Simulation summary

We ran PBE on rock-salt calcium selenide (+2% biaxial strain in the (001) plane, other dimensions held) and found that its E(ε) − E(0) is 7.027 meV/atom and its mean in-plane stress (negative in compression) is 2.193 GPa.
We ran r2SCAN on Mg2Si (space group Fm-3m) (+2.4% uniaxial strain along [111], other dimensions held) and found that its E(ε) − E(0) is 4.555 meV/atom and its uniaxial tensile stress (negative in compression) is 2.799 GPa.
We ran PET-OMat-S (machine-learned potential) on rock-salt niobium carbide (space group Fm-3m) (+0.8% biaxial strain in the (001) plane) and found that its E(ε) − E(0) is 2.862 meV/atom and its mean in-plane stress (negative in compression) is 4.888 GPa.
When zinc-blende AlP (space group F-43m) (+2% uniaxial strain along [111]) is calculated with LAK, the E(ε) − E(0) is 4.359 meV/atom and the uniaxial tensile stress (negative in compression) is 3.371 GPa.
When wurtzite zinc oxide (space group P6<sub>3</sub>mc) (+2% uniaxial strain along [0001]) is calculated with PET-OMAD-S+D3(BJ) (machine-learned potential), the E(ε) − E(0) is 1.974 meV/atom and the uniaxial tensile stress (negative in compression) is 2.799 GPa.
When argutite (germanium dioxide) (-3.6% biaxial strain in the (001) plane, other dimensions held) is calculated with rigid-ion Morse (force field), the E(ε) − E(0) is 54.14 meV/atom and the mean in-plane stress (negative in compression) is -28.30 GPa.
When InB<sub>3</sub>N<sub>4</sub> (space group P-43m) (+1.5% biaxial strain in the (001) plane, other dimensions held) is calculated with MACE-MPA-0 (machine-learned potential), the E(ε) − E(0) is 6.099 meV/atom and the mean in-plane stress (negative in compression) is 7.901 GPa.
When Al2PSb (space group P-4m2) (-1% uniaxial strain along [100]) is calculated with PBE+D3(BJ), the E(ε) − E(0) is 0.777 meV/atom and the uniaxial tensile stress (negative in compression) is -1.021 GPa.
We ran MACE-MPA-0 (machine-learned potential) on B2 AuZn (+1% uniaxial strain along [111]) and found that its E(ε) − E(0) is 0.527 meV/atom and its uniaxial tensile stress (negative in compression) is 1.022 GPa.
When CdCl2 (space group R-3m) (+2.4% uniaxial strain along [11-20], other dimensions held) is calculated with PET-MAD-S 1.6+D3(BJ) (machine-learned potential), the E(ε) − E(0) is 2.509 meV/atom and the uniaxial tensile stress (negative in compression) is 1.318 GPa.
We ran Stillinger-Weber (force field) on zinc-blende cadmium sulfide (space group F-43m) (-1.2% biaxial strain in the (001) plane) and found that its E(ε) − E(0) is 2.733 meV/atom and its mean in-plane stress (negative in compression) is -1.494 GPa.
We ran r2SCAN on CaF2-type PtGa<sub>2</sub> (-3% biaxial strain in the (110) plane) (remark: doubtful) and found that its E(ε) − E(0) is 16.87 meV/atom.
When Mg2GeO4 (space group Fd-3m) (+2.25% biaxial strain in the (001) plane, other dimensions held) is calculated with PBEsol, the E(ε) − E(0) is 11.12 meV/atom and the mean in-plane stress (negative in compression) is 7.903 GPa.
When ordered Ge<sub>0.25</sub>Si<sub>0.75</sub> (space group P3m1) (-1.6% biaxial strain in the (0001) plane) is calculated with AM05, the E(ε) − E(0) is 7.298 meV/atom and the mean in-plane stress (negative in compression) is -3.600 GPa.
We ran GFN1-xTB (tight binding) on delta-titanium nitride (-0.5% biaxial strain in the (110) plane) and found that its E(ε) − E(0) is 0.383 meV/atom and its mean in-plane stress (negative in compression) is -1.915 GPa.
We ran GFN1-xTB (tight binding) on zinc-blende indium phosphide (-1% biaxial strain in the (001) plane) and found that its E(ε) − E(0) is 1.303 meV/atom and its mean in-plane stress (negative in compression) is -0.789 GPa.
We ran PET-OMat-S (machine-learned potential) on zinc-blende Si<sub>0.5</sub>Ge<sub>0.5</sub> (space group F-43m) (-2.4% biaxial strain in the (001) plane, other dimensions held) and found that its E(ε) − E(0) is 14.35 meV/atom and its mean in-plane stress (negative in compression) is -4.556 GPa.
We ran optB88-vdW on Ta (tantalum) (space group Im-3m) (+3% biaxial strain in the (001) plane) (remark: doubtful) and found that its E(ε) − E(0) is 19.16 meV/atom.
We ran PBEsol on TiSiC<sub>2</sub> (space group P-4m2) (-3% biaxial strain in the (110) plane, other dimensions held) and found that its E(ε) − E(0) is 29.78 meV/atom and its mean in-plane stress (negative in compression) is -14.27 GPa.
When Cu (space group Fm-3m) (+2.25% biaxial strain in the (001) plane) is calculated with SevenNet-l3i5 (machine-learned potential), the E(ε) − E(0) is 3.225 meV/atom and the mean in-plane stress (negative in compression) is 1.785 GPa.
We ran LDA on rock-salt calcium sulfide (-1.6% biaxial strain in the (111) plane) and found that its E(ε) − E(0) is 4.531 meV/atom and its mean in-plane stress (negative in compression) is -2.094 GPa.
We ran PET-OMat-S (machine-learned potential) on alpha-zirconium (space group P6<sub>3</sub>/mmc) (-1.2% uniaxial strain along [11-20]) and found that its E(ε) − E(0) is 0.779 meV/atom and its uniaxial tensile stress (negative in compression) is -0.825 GPa.
When TiSiO<sub>4</sub> (titanium orthosilicate) (space group I-4m2) (+2.4% uniaxial strain along [110]) is calculated with PBEsol+U, the E(ε) − E(0) is 4.011 meV/atom and the uniaxial tensile stress (negative in compression) is 5.359 GPa.
When antifluorite beryllium carbide (+1.6% biaxial strain in the (001) plane) is calculated with PET-OMAD-S (machine-learned potential), the E(ε) − E(0) is 5.859 meV/atom and the mean in-plane stress (negative in compression) is 8.512 GPa.